DFT results

With PBEsol, we obtain for a two-dimensional (2D) nanosheet of HgGeTe2 (biaxially strained in plane by -1.2%) an energy relative to the unstrained cell of 1.674 meV/atom and a mean in-plane stress, positive in tension of -0.385 N/m.